CuCrO4 (Cmcm) by DFT-HSE06 → computed energy band gap 2.7 eV
CaTe2O5 (P21/c), (110) surface by DFT-r2SCAN → specific surface energy 0.4 J/m^2